## amorphous SiO2 structure of typical density obtained via bond-switching moves, one Kr atom, closest guest–host pair Kr···O at 2.69 Å, in one cell's bottleneck, bounded by a ring of 7 Si plus 7 O and centred 2.22 Å from the nearest atom of the glass without the guest
r2SCAN+rVV10 results
remark: this method missed its lab check on average over such films; the glass is a bond-switching model
Ea for permeation (highest transition state on the easiest route through the glass vs. the free gas): 2.00 eV
activation energy for diffusion, from the most stable site to the top of the easiest path through the glass: 2.32 eV
zero-point energy correction to the permeation barrier: 0.02 eV

## bare Au(111) surface, ordered monolayer of the thiol C7H8S (R-SH → RS* + ½ H2, R = benzyl)
BEEF-vdW on rev-vdW-DF2 geometries results
remark: this kind of calculation missed its lab check; without the metal adatoms that real thiolates bind; without the herringbone reconstruction
most favourable monolayer density in terms of energy per molecule (of 3.43, 3.92 and 4.58): 4.58 molecules/nm²

## amorphous InGaZnO4 with a low mass density of 4.75 g cm⁻³, O atom (bonded to 1 In, 1 Ga and 1 Zn at 1.85 to 2.12 Å), defect-free quenched configuration #5
r2SCAN with semicore states results
remark: such values missed their lab check; a learned potential made the glass
nuclear quadrupole coupling constant C_Q of ¹⁷O: 5.06 MHz

## clean TiN(100), tetrakis(dimethylamido)hafnium adsorbed on a full inhibitor layer of butanethiol (bound by BuSH → C4H9S* + ½ H2; 5.6 per nm²), less one molecule per cell,, slab cell with a surface area of 1.78 nm²
r2SCAN+rVV10 results
remark: not checked against measurements; its electronic state is in doubt; the reference layer relaxed to a lower form
molecular E_ads, negative for exothermic adsorption: -0.63 eV